Calculated properties

compound, space group, system, method, remark, result
C2H2* → CHC* + H* on Rh(111), -, -, optB88-vdW//rev-vdW-DF2, not checked against measurements, "reaction energy relative to isolated adsorbed species, without coadsorbate interactions 0.40 eV"
monoclinic β-Ga2O3 (C2/m) with 4.17% of the Ga atoms replaced by Zr (1.6×10²¹ cm⁻³), -, "neutral dopants periodically arranged on Cs sites with 6-fold oxygen coordination, undoped lattice constants from r2SCAN, SOC omitted", HSE06 on r2SCAN geometries, not checked against measurements, "band velocity at the Fermi surface normalized to the undoped band's (corrected for the dopant array's band folding) 1.02; Bloch spectral weight of the unfolded band at the Fermi level EF 96 %; Zr-projected weight of the band at EF 0.9 %; projection of the pristine host band onto the atom the dopant replaces, at the Fermi surface 2.1 %"
exchange reaction Hf(CH3O)4(g) + Si2H6(g) → HfH(CH3O)3(g) + CH3OSiH2SiH3(g), -, -, r2SCAN-D4//ωB97X-D3(BJ), not checked against measurements, H(products) − H(reactants) at 298 K 84.5 kJ/mol
"free-standing Hf0.5Zr0.5O2 slab (parent phase: monoclinic P21/c, orientation: (110), cation layers: 8)", -, "Hf/Zr/Hf/Zr plane sequence, 3 O replaced per side per 38 Å² cell, with 2 F for every O removed", LDA on r2SCAN+rVV10 geometries, not checked against measurements, "specific surface energy (mean of both faces, relative to the crystal and free HF and H2O at 0 K) -0.81 J/m2; relative energy ΔE with the bulk m-phase (P21/c) and isolated HF and H2O at 0 K as reference states -242.6 meV per cation; ΔE_bulk of the parent phase relative to the m-phase (P21/c) 0.3 meV per cation; ΔE_rxn per O exchanged for 2 F (clean-slab reference, HF consumed, H2O formed, negative if favored) -1.950 eV; abs(E_vac(top face) − E_vac(bottom face)) 0.14 eV"
α-cristobalite SiO2(101) surface with a single-silanol density of 4.9 nm⁻², -, "reaction O-HfCl3* + OH → O-HfCl2(OH)* + Cl (ligand's substitution by a radical; following O-H* + HfCl4 → O-HfCl3* + HCl; the grafted Hf is bonded to one O and one OH of the surface), 1.63 nm² surface cell", transition-state theory on rev-vdW-DF2//r2SCAN+rVV10, not checked against measurements; a lower path may exist; an electron probably moves on adsorption; the products lie above the transition state; the saddle may be that of another motion; the surface has already gained unpaired spins, "log10 of the surface reaction rate constant in s⁻¹, starting from the adsorbed state, at 100 °C 3.2; log10 of the surface reaction rate constant in s⁻¹, starting from the adsorbed state, at 200 °C 5.0; log10 of the surface reaction rate constant in s⁻¹, starting from the adsorbed state, at 300 °C 6.2; log10 of the surface reaction rate constant in s⁻¹, starting from the adsorbed state, at 400 °C 7.0"
bare Co(0001) surface, -, "reaction Mo(MeCp)(CO)2(NO) → O* + C8H7MoNO2* (Mo(MeCp)(CO)2(NO) = dicarbonyl(methylcyclopentadienyl)(nitrosyl)molybdenum), in-plane cell area 0.84 nm², pressure of the gas 10 Pa", transition-state theory on optB88-vdW//r2SCAN+rVV10, r2SCAN+rVV10 missed its lab check on sticking probabilities; other bonds change too; with estimated vibrations, "Arrhenius activation energy at 250 °C, relative to the adsorbed state 0.55 eV; log10 of the forward rate constant from the adsorbed state (s⁻¹) at 250 °C 7.8; log10(k_−1/s⁻¹) for the reverse step at 250 °C -13.6; base-10 logarithm of the reactive sticking coefficient, 250 °C 0.0"
regular network O atom close to the interface of amorphous HfO2 on amorphous InGaZnO4, -, "5.6 Å into the amorphous HfO2 from interface 2, total charge +1, reaction: among the atoms of O-H, a step that breaks O-H and forms Zn-O, Hf-O, Hf-H and O-H", HISS + transition-state theory with a kT/h prefactor, one path at one site in one model; a more direct path may be much lower; not checked against measurements, log10 of the forward rate constant (s⁻¹) from the ZPE-corrected barrier at 125 °C -1.4; log10 of the forward rate constant (s⁻¹) from the ZPE-corrected barrier at 400 °C 4.7; log10 of the ZPE-corrected reverse rate constant in s⁻¹ at 125 °C -6.7; log10 of the ZPE-corrected reverse rate constant in s⁻¹ at 400 °C 1.5
"antipolar orthorhombic (Pbca) Hf0.5Zr0.5O2 with Y on 6.25% of the cation sites, compensating vacancies on 1.56% of the O sites and uncompensated vacancies on 1.56% of the O sites", -, "stress-free, one quasi-random Hf15Zr15Y2O62 cell", LDA, not checked against measurements, "shortest pseudocubic lattice parameter 4.985 angstrom; intermediate pseudocubic lattice parameter 5.030 angstrom; max(apc, bpc, cpc) 5.204 angstrom"
zinc-blende gallium phosphide, F-43m, "Ga self-interstitial, charge +2, spin 1/2, about Td symmetry, nucleus: Ga with 4 P at 2.41 Å and 6 Ga at 2.87 Å, part of the defect and with the most spin", HSE06, the isotropic part lacks core polarization, ⁶⁹Ga isotropic hyperfine coupling 4460 MHz; anisotropic part (A∥ − a_iso)/2 of the ⁶⁹Ga hyperfine interaction 0.00 MHz
SiCl2I adsorbed on Si-terminated tetragonal MoSi2(112), -, -, r2SCAN+rVV10//rev-vdW-DF2, "the same calculation in rev-vdW-DF2 missed its lab check; some starts fell apart, so it may be short-lived", "reaction energy of formation from gaseous HCl, SiH4, HI and H2 -3.68 eV"
Ru(EtCp)2 adsorbed on bare monoclinic ZrO2(-111), -, "coverage 0.75 per nm², intact", r2SCAN+rVV10, not checked against measurements, binding energy to the surface (negative if bound) -1.24 eV
reaction IrCp(CO)2* + H* → Ir(CO)2* + CpH* on Ir(211), -, -, rev-vdW-DF2, "the saddle is only one stage's, and another may be higher; DFT didn't follow the whole path", "transition-state Ir–C bond length for the bond being broken 3.17 angstrom; TS C···H distance (bond formation) 1.10 angstrom; abs(ν_imag) at the TS, rigid slab 94 cm-1; q_Bader(ads) at the TS -0.31 e; ΔE_ZPE‡ for the forward reaction 0.08 eV"
reaction PH2I(g) → PHI(g) + H(g), -, -, r2SCAN-D4//ωB97X-D3(BJ), not checked against measurements, bond dissociation energy at 0 K 3.10 eV
SiH3Cl* → SiH2Cl* + H* on Si-terminated C54-TiSi2(111) with 10.3 Cl/nm² preadsorbed, -, surface cell area 1.36 nm², rev-vdW-DF2, "this method missed its lab check on clean surfaces' barriers; the surface itself rearranges; the layer rearranges into a lower form than its reference; an adsorbed state may be short-lived; the layer has a lower arrangement that the search missed; counts from the reactant's rearranged layer; the top may be too high, as its layer is in a higher form than the reactant's; may include a further rebuilding of the surface", "reverse barrier height, Eb,rev, from products at infinite separation on the surface 1.57 eV"
gaseous InCl2(OMe2), -, name: dichloro(dimethyl ether)indium, ωB97M-V//ωB97X-D3(BJ), not checked against measurements, adiabatic EA 2.84 eV
the gas-phase reaction Hf(CH3O)3Cp + SiF(OH)(OSiH3)2 → Hf(OSiF(OSiH3)2)(CH3O)2Cp + CH3OH, -, second reactant: a molecular model of a silanol beside a fluoride; surface modeled: silica, r2SCAN-D4//ωB97X-D3(BJ), not checked against measurements; the saddle lies below the separated products, enthalpic barrier at 298 K from infinitely separated reactants along the singlet reaction path -55.2 kJ/mol
titanium (Ti), P6_3/mmc, diffusion of interstitial Co, optB86b-vdW on r2SCAN geometries, not checked against measurements; a lower path may be missing, "solution energy at the highest saddle point, relative to bulk Co 1.01 eV"
"indium zinc oxide (amorphous, 1 In per 3 Zn)", -, "O atom (neighbours Zn at 1.99 Å (which has 3 O), Zn at 2.02 Å (4 O), In at 2.13 Å (6 O), In at 2.30 Å (6 O)), melt-quench model no. 4, without defects, 1 eV smearing, energy calibration from the experimental ZnO peak position", r2SCAN with half a core hole, such values missed their lab check; a learned potential made the glass, "O K-edge absorption onset at a cross section of 0.25 Mb 531.79 eV; absorption-weighted mean photon energy ⟨E⟩ at the O K edge from 528 to 548 eV 538.37 eV; E_peak (O K-edge XAS, peak 1 of 2) 534.4 eV; O K-edge NEXAFS peak energy (2nd peak out of 2) 539.3 eV"
borophosphosilicate glass with three B and two P to 14 Si (modelled as Si28B6P4O75), -, "one He atom, at one cell's lowest site, centred 2.98 Å from the nearest atom of the undisturbed glass, closest contact He to O 2.98 Å", PBE0-D3(BJ) on r2SCAN+rVV10 geometries, not checked against measurements; the glass is a bond-switching model, energy of solution from the gas phase (negative if energetically favourable) -0.05 eV
a Si vacancy near the interface of SiO2 on the polar faces of 4H-SiC, -, "3.2 Å into the 4H-SiC from interface 1, the Si face, (0001), of 4H-SiC against SiO2", r2SCAN, one site in one model; shallow levels aren't counted; the defect moves or rebonds away from this site, "q(EF = E_VBM), 4H-SiC 2 e; stable charge state for EF at the 4H-SiC conduction band minimum -3 e"
amorphous In-Ga-Zn oxide (In:Ga:Zn = 2:1:2), -, "In atom (bonded to 5 O at 2.09 to 2.22 Å), defect-free, quenched sample 1", r2SCAN, "such values missed their lab check, which had only other elements; a learned potential made the glass", indium-115 quadrupolar coupling C_Q 183 MHz; ηQ 0.82
isolated neutral P–Pd diatomic system, -, "lowest state found, E(AB) − E(A) − E(B)", scalar-relativistic MP2, not checked against measurements, pair potential V(r) at r = 1.2 Å 35.89 eV; pair potential V(r) at r = 1.3 Å 21.26 eV; pair potential V(r) at r = 1.4 Å 12.08 eV; pair potential V(r) at r = 1.5 Å 6.083 eV; pair potential V(r) at r = 1.6 Å 2.284 eV; pair potential V(r) at r = 1.8 Å -1.289 eV
intermediate species in the vapor-phase ligand exchange of HfI4 with BH3 producing HfHI3 and BH2I, -, "singlet, with both the reactant and the product bonds", ωB97X-D3(BJ), -, entropy relative to the separated reactants at 298 K and 1 bar -138.0 J/(mol K); Hf–B distance for the extra bond between the two reactants 2.41 angstrom; Mayer bond order of the additional Hf–B bond between the two reactants 0.39; Hf–H distance for the extra bond between the two reactants 2.14 angstrom; Mayer bond order of the additional Hf–H bond between the two reactants 0.26; sum of Hirshfeld charges on the atoms of the first reactant 0.14 e
a free-standing (-101) film of 8 cation layers cut from monoclinic (P21/c) HfO2, -, with 4 H2O taken up on each face per 35 Å² cell, LDA on r2SCAN+rVV10 geometries, the same calculation in r2SCAN+rVV10 missed its lab check, "specific surface energy (mean of both faces, relative to the crystal and free H2O at 0 K) -1.13 J/m2; energy of adsorption on the initially bare film, per H2O (negative when energetically favoured) -1.540 eV"